r²SCAN+rVV10 gives Rb2As3 (space group #69) (anion: As) an energy of hydrolysis to AsH3 of -0.22 eV per H₂O.